DFT results

compound & space group & system & theory & remark & result \\
\hline
β-Si3N4 & P63/m & vacancy of Si next to interstitial H, net spin 1 μB at charge -2 and 0 μB at charge -3 & DD-r2SCAN & one charge is never the lowest (negative U); such barriers missed their lab check, and real ones can be far lower & classical electron capture barrier at charge -2 from the configuration coordinate diagram 2.37 eV; Marcus barrier height for hole trapping at the defect with charge -3 1.12 eV \\
bixbyite indium sesquioxide & Ia-3 & substitutional Co on the In site, on In bonded to 6 O at 2.18 Å on average, magnetization 1 μB per cell at charge +1 and 2 μB per cell at charge 0, not the lowest-energy form at charge 0 & HISS & a lower electronic state was found; from an extrapolated curve; such barriers missed their lab check, and real ones can be far lower & classical electron capture barrier at charge +1 from the configuration coordinate diagram 0.35 eV \\
anatase TiO2 & I41/amd & Bi on Ti's site, net spin 1 μB at charge 0 and 0 μB at charge -1 & DFT-r2SCAN & one charge is never the lowest (negative U); the host also self-traps holes; from an extrapolated curve; such barriers missed their lab check, and real ones can be far lower & Eb,p (classical, CC diagram, q = -1 before capture) 0.32 eV \\
2H-aluminium nitride & - & substitutional S on the N site paired with the Al vacancy, net magnetization 2 μB (q = 0), 1 μB (q = -1), metastable geometry for q = -1 & DFT-r2SCAN & such barriers missed their lab check, and real ones can be far lower & Eb,p (classical, CC diagram, q = -1 before capture) 0.71 eV; Marcus barrier height for hole trapping at the defect with charge -1 0.41 eV \\